First-principles data

formula	system	theory	remark	change in s-orbital occupation in the atomic sphere relative to the same atom in the defect-free structure
low-density amorphous InGaZnO<sub>4</sub> (5.24 g/cm³)	In atom (with a share of the trapped electrons; neighbours O at 2.12, 2.14 and 2.34 Å; nearest metal Zn at 2.82 Å; 1.46 Å from the defect) at an O vacancy (charge 0; the missing O was bonded to 2 In and 2 Zn; nearest metals In at 1.5 Å, Zn at 2.3 Å, In at 2.3 Å, Zn at 3.3 Å and Ga at 3.4 Å)	r²SCAN	a learned potential made the glass	0.23